Simulation summary

Compound, Space group, Case, Method, Remark, Result
beta-Ga2O3, C2/m, "Ca on Ga's site next to a vacancy of Ga, in its lowest form at each charge", r2SCAN, the supercell may bias an open shell's anisotropy; not checked against measurements, "lowest principal value of the defect elastic dipole, q = -1, Fermi energy at the valence-band maximum (expansion positive) 1.0 eV; intermediate principal value of the elastic dipole tensor (positive = expansive) for charge state -1, Fermi level at the VBM 14.8 eV; highest elastic dipole principal value for the defect with charge -1, Fermi level at the top of the valence band (expansion positive) 18.3 eV"
bare (111)-oriented copper surface, -, "I atom (bonded to 3 Cu of the surface; one of 3 alike) of reacted SbI3 (split into Sb (on Cu) and 3 × I (on Cu)), coverage 1.14 per nm²", RPBE ΔSCF on r²SCAN+rVV10 geometries, not checked against measurements; other products may be lower, "I 3d5/2 BE shift (after adding the work function of the surface without adsorbates, reference: I attached to Sb in SbI3 vapor) -2.02 eV"
TMS-functionalized α-cristobalite SiO2(101) with 2.4 O-TMS and 2.4 OH per nm², -, "N atom (in a molecule with no bond to the surface; bonded to 2 C and Si; one of 3 alike) of intact adsorbed SiH(NMe2)3, coverage 0.61 per nm²", PBEsol ΔSCF on r²SCAN+rVV10 geometries, "its lab check passed, but had no case like this; one of several forms of this termination", "N 1s BE (vs. E_vac of the adsorbate-free surface, one-point calibration to experiment) 403.58 eV"
initially bare α-Al2O3(1-102) with 4.1 × 10¹⁴ O atoms/cm² each replaced by 2 Br, -, "removal of one surface atom as AlBr3(g), 1.22 nm² cell", r²SCAN+rVV10, "not checked against measurements; a rebuilt layer, which a real surface needn't reach; an upper bound", "minimum removal energy over the sites sampled, any ligands coming from the surface 3.29 eV"
a perfect crystal of hcp Ru, -, "pulled normal to (30-31) at 0 K with the lateral lattice held and no shear, in its smallest cell, which allows no slip", RPBE, not checked against measurements, "ideal tensile strength (ITS, max. normal stress) 43.3 GPa"
carbon, Fd-3m, "defect pair of a carbon self-interstitial and a carbon self-interstitial (C_i–C_i), charge 0, C1 symmetry, local vibrational mode: the highest of 5 found about its light atoms", HSE06 at r²SCAN's lattice, "the defect has a further local mode, which wasn't calculated", harmonic frequency 2017 cm⁻¹
non-crystalline In–Ga–Zn oxide with [In]:[Ga]:[Zn] = 2:3:1, -, "O atom (bonded to 1 In and 2 Ga at 1.84 to 2.10 Å) (the higher in coupling of 2 such), defect-free, quenched sample 4", LAK on r²SCAN geometries, such values missed their lab check; a learned potential made the glass, ¹⁷O quadrupolar coupling constant C_Q 4.30 MHz
Nb_2 cluster on the hydroxylated (-111) surface of monoclinic HfO2 with 2.3 nm⁻² terminal OH and 2.3 nm⁻² bridging OH, -, lowest heaped or upright form, r²SCAN+rVV10, "the heaped form may be barely stable, or a saddle", shortest Nb-Nb bond length in the cluster 2.11 angstrom; min. distance to a surface oxygen atom 2.24 angstrom; total Bader charge of the cluster 0.38 e; cluster net spin magnetic moment from Hirshfeld analysis 2.1 Bohr magnetons; cluster adhesion energy referenced to the unrelaxed gas-phase cluster in its supported shape (positive means bound) 1.90 eV
breaking of the Si-N bond by HF2⁻(aq) in SiN_x modeled as the cluster SiF3-NHSiH3, -, "4 further explicit waters, etchant at 1 mol/L, associative path", B3LYP-D4/C-PCM, this method missed its lab check; ωB97M-V's Si-N barriers are far below those from measured etch rates, Gibbs energy change at 25 °C on going from the structure at the foot of the ωB97M-V barrier to the one at its top 28.6 kJ/mol
Re interstitial in a-W50Si20N30, -, "relaxed from the largest voids, mean over sites", RPBE on r²SCAN geometries, "the same calculation in r2SCAN missed its lab check; a learned potential made the glass; an estimate, as the glass settled further at some sites; a lower path may be missing; single hops understate the barrier to diffusion", "E_sol(TS) of the lowest-barrier hop, ref. bulk Re 2.52 eV"
ZnInGaO4, R3m, "Ce on In's site, ordered model, charge +1", r2SCAN, -, distance of the cerium atom from its nominal lattice position 0.05 angstrom
zinc-blende boron monoarsenide, -, "defect pair of carbon on the arsenic site and a hydrogen interstitial (C_As–H_i), charge 0, C3v symmetry, local vibrational mode: the highest of 9, mainly a stretch of C-H", HSE06 at r²SCAN's lattice, "rough, as the stretch pulls hard on its neighbours", harmonic frequency calculated in the 64-atom host supercell with one k-point 1936 cm⁻¹
polar orthorhombic (Pca21) Hf0.5Zr0.5O2 with Be on 3.12% of the cation sites and compensating vacancies on 1.56% of the O sites, -, "(111) film at 0% biaxial strain, one quasi-random Zr16Hf15BeO63 cell, lowest unconstrained path found for polarization reversal in 32 formula units", r2SCAN, not checked against measurements, energy barrier for polarization reversal 30.5 meV per formula unit
H-terminated Ge(100)-(2×1) (one H per dimer atom), -, "surface Ge atom (bonded to 3 Ge, and to Al of the adsorbate; 0.1 Å above the adsorbate-free surface's top heavy atom) beside the adsorbed product of the step Ge-H* + AlMe2(OiPr) → Ge-AlMe(OiPr)* + CH4, coverage 0.78 per nm²", r²SCAN+rVV10, the product may have lower forms, shortest Ge–Ge bond 2.46 angstrom; longest Ge–Ge bond 2.51 angstrom; Ge–Al bond length to the adsorbate 2.46 angstrom
F_O in amorphous In-Zn oxide (In:Zn = 1:1), -, -, HISS, a learned potential made the glass; not checked against measurements; a lower hop is often missed; one hop doesn't show how mobile it is; the sites that gave a value needn't be typical, "standard deviation over sites of the lowest single-hop barrier for F migration, charge +1 0.69 eV"
hexagonal lanthanum(III) oxide, -, manganese interstitial (Mn_i), r²SCAN with HSE06 band edges, a lower state may be missing, ZPL energy for electron capture by the +3 charge state 3.13 eV; Franck-Condon shift d_FC for capture of an electron by a center of charge +3 1.74 eV; mean phonon energy E_ph for capture of an electron by the +3 charge state 53 meV; Huang–Rhys factor (lower bound) for electron capture in the +3 charge state 32.7; configuration-coordinate crossing-point barrier for electron capture by the +3 charge state 0.28 eV; FWHM at 300 K of the luminescence from electron capture by a centre of charge +3 0.81 eV
(CH3)2NNH2 adsorbed on Mo(110) precovered with 10.7 O per nm², -, 1.12 nm² cell, RPBE//rev-vdW-DF2, "the same calculation in rev-vdW-DF2 missed its lab check on clean surfaces; the layer rearranges into a higher form than its reference, and a lower one may exist; the layer has a lower arrangement that the search missed", adsorption energy (negative values indicate binding) -0.57 eV; change in E_ads with respect to the pristine surface (positive = less strongly bound) 0.04 eV
(0001) face of 4H-SiC with one hydrogen atom bonded to every surface silicon atom, -, "etch step (*C)3Si• + NF3(g) → (*C)3SiF + NF2(g) (the dangling bond taking F from NF3), 0.98 nm² cell", HSE06-D3(BJ)//r²SCAN+rVV10 with a CCSD(T) cluster correction, not checked against measurements; on the hexagonally stacked one of this polytype's two terraces, adsorption energy E_ads before reaction (negative = exothermic) -0.12 eV; ΣE(isolated products) − ΣE(isolated reactants) -4.28 eV; energy of the adsorbed products relative to the separated reactants -4.38 eV; energy required to desorb the volatile reaction product 0.10 eV
H-covered Si(110) with one adatom bound to each topmost Si, -, "etch step (*Si)(*SiH)2SiBr + H2O(g) → (*Si)(*SiH)SiBr(OH) + *SiH2 (H2O breaking the Si-Si chain bond), 1.25 nm² cell", RPBE//r²SCAN+rVV10, r2SCAN+rVV10 missed its lab check on barriers, energy barrier from the adsorbed reactants to the transition state 2.64 eV; E_TS (relative to separated reactants) 2.64 eV; ΔE‡_rev 1.37 eV
"loss of one H atom from adsorbed CH3C(O)2CHC(CH)O to the Ir(100) surface, leaving CH3C(O)2CHC(C)O* and H*", -, -, harmonic transition-state theory on optB88-vdW//rev-vdW-DF2, the same calculation in rev-vdW-DF2 missed its lab check on barriers, "log10 k_f(200 °C) in s⁻¹ 4.4; log10 k_f(300 °C) in s⁻¹ 6.0; log10 k_f(400 °C) in s⁻¹ 7.1; log10 of the reverse rate constant in s⁻¹ at 300 °C, per site at unit coverages 4.7"
H-terminated Si0.5Ge0.5(100)-(2×1) with one H per dimer atom, -, "etch step (*Ge)(*Si)(*SiH)GeF + HF(g) → (*Ge)(*Si)GeF2 + *SiH2 (HF breaking the Ge-Si dimer bond), at the Ge that starts bonded to F at 1.77, Si at 2.40, Si at 2.46 and Ge at 2.44 Å, whose 2.46 Å bond breaks, 1.22 nm² cell", transition-state theory on HSE06-D3(BJ)//r²SCAN+rVV10 with a ωB97M-V cluster correction, r2SCAN+rVV10 missed its lab check on barriers; one random arrangement of the alloy, log10(r/s⁻¹) for barrier crossing per vacant site from the gas at 1 Torr and 25 °C -17.3; log10(r/s⁻¹) for barrier crossing per vacant site from the gas at 1 Torr and 250 °C -8.5; log10(r/s⁻¹) for barrier crossing per vacant site from the gas at 1 Torr and 600 °C -3.8; log10 of the rate constant in s⁻¹ for reaction from the adsorbed state at 25 °C -15.4; log10 of the rate constant in s⁻¹ for reaction from the adsorbed state at 250 °C -3.3; log10 of the rate constant in s⁻¹ for reaction from the adsorbed state at 600 °C 3.1
SiH3Cl adsorbed on Co/Si-terminated CoSi(100) precovered with 1.3 iPr-amd per nm², -, "1.56 nm² cell, iPr-amd: N,N'-diisopropylacetamidinate", rev-vdW-DF2, it may split as it lands, adsorbate net charge from Bader charge analysis -0.29 e; ΔΦ_ads 0.13 eV; largest harmonic frequency of the adsorbed species 2094 cm⁻¹
Nb, Im-3m, "He migration by the interstitial mechanism, path: the lowest for long-range travel", RPBE, an unconfirmed saddle; the same calculation in PBEsol missed its lab check, "lowest eigenvalue of the saddle-point elastic dipole tensor relative to the orientation-averaged ground state (positive for lattice expansion) 0.2 eV; intermediate principal component of the activation elastic dipole, saddle point minus orientation-averaged ground state (positive if it expands the crystal) 0.3 eV; max. principal value of the migration dipole tensor, transition state minus orientational average of the ground state (> 0 for expansion) 0.7 eV"
InGaZnO4 (R3m) with Mn on 11.1% of the In sites (1.4×10²¹ cm⁻³), -, "crystal with Ga and Zn in separate layers, periodic array of neutral dopants, at the undoped r2SCAN lattice, no spin-orbit coupling", TASK on r²SCAN geometries, not checked against measurements, "calculated band-centre energy of the second-lowest majority-spin gap-state band, referenced to the VBM 1.79 eV; calculated second-lowest majority-spin gap impurity band minimum relative to the VBM 1.78 eV; calculated E_top of the second-lowest majority-spin gap impurity band, referenced to E_V 1.82 eV; filling of the second-lowest spin-majority impurity band within the gap 0.0 %; Mn weight of the second-lowest majority-spin in-gap impurity band 57 %; neighbor-atom character around Mn of the second-lowest in-gap impurity band in the majority-spin channel 35 %"